DFT results

With r2SCAN, we obtain for Ti₃ZnN in Cmcm, no. 63 an atomic volume of 13.5 Å3/atom.
Calculations on ordered CaNi₂Ge₀.₅Si₁.₅ in P4̄m2, no. 115 with r2SCAN yield an abs. cross section per particle volume (small sphere in water, 400–700 nm) of 29 μm²/μm³ and an abs. cross section per particle volume (small sphere in water, 700–1350 nm) of 4.9 μm²/μm³.
With r2SCAN, we obtain for La3Mg2Ag in P4/mmm a colour parameter L* of 79, a colour parameter a* of 1, a CIE 1976 b* coordinate of 2 and a C* value in CIELAB color space of 2.
Calculations on ordered SrMg₀.₅Zn₀.₅Pd in Ibam, no. 72 with r2SCAN yield a density of states at the Fermi level of 0.33 per eV per atom.
With r2SCAN, we obtain for Zr10Zn3Bi3 in P-62m a colour parameter L* of 77, a colour parameter a* of -1, a CIE 1976 b* coordinate of 8 and a C* value in CIELAB color space of 8.
With r2SCAN+U, we obtain for FeP₄O₁₂ in C2/c, no. 15 a density of 2.75 g cm⁻³.
Calculations on Zr4GaC2S in P-6m2 with r2SCAN yield a number of electrons in occupied 2p states per C atom of 3.3, a C 2p-band center vs. EF (occupied states) of -3.26 eV, a number of electrons in occupied 3p states per S atom of 4.6 and a S 3p-band center vs. EF (occupied states) of -5.04 eV.
With r2SCAN, we obtain for NiIrB in Fdd2, no. 43 a shortest Ir–B bond length of 2.04 angstrom and a shortest Ni–B bond length of 2.07 angstrom.
With r2SCAN, we obtain for Eu₃(BO₃)₂ in C2/c, no. 15 a pressure coefficient of the band gap dE_g/dP of 18.9 meV/GPa, a computed band gap volume deformation potential of -1.42 eV, a computed aV (lowest direct gap) of -1.42 eV, a d(log moment)/d(log volume) of 0.01 and a bulk modulus B of 74.9 GPa.
With r2SCAN, we obtain for BaNi₂Bi₂ in I4/mmm, no. 139 an ε″ (interband, 0.5 eV) of 12, an ε″ (interband, 0.75 eV) of 25, an ε″ (interband, 1 eV) of 41, an ε″ (interband, 1.25 eV) of 20, an ε″ (interband, 1.5 eV) of 13 and an ε″ (interband, 2 eV) of 10.
Calculations on Sc₂GeTe₄ in C2/m, no. 12 with r2SCAN+rVV10 yield a VB1–VB2 splitting of 0.18 eV.
With r2SCAN+rVV10 shifted to the HSE06 gap, we obtain for C5H7NO5S in P21/c a n(0) of 1.61, a high-frequency dielectric constant ε∞ of 2.61, an index of refraction n for 589 nm light of 1.63, a Δn (long-wavelength limit) of 0.070, a 589 nm birefringence of 0.072 and an Abbe value of 57.
Calculations on ordered Hf₂In₂.₅Al₀.₅ in P4/m, no. 83 with r2SCAN yield a magnitude of the Al quadrupole coupling constant of 14.4 MHz and a position of the highest-frequency peak in the aluminum NQR spectrum of 4.31 MHz.
Calculations on Ti₃Fe₃Ge₂Si in P6̄2m, no. 189 with r2SCAN yield a ρλ along the worst axis of 38.7 ×10⁻¹⁶ Ω m².
Calculations on CsSrDyCl6 in P312 with HSE06 (remark: 4f levels left out) yield a computed Eg^dir of 7.02 eV.
Calculations on RbPaSe₂S in P4/mmm, no. 123 with r2SCAN+rVV10 yield an ab-plane hole mass of 0.32 m0 and a hole mass parallel to the c-axis of 23 m0.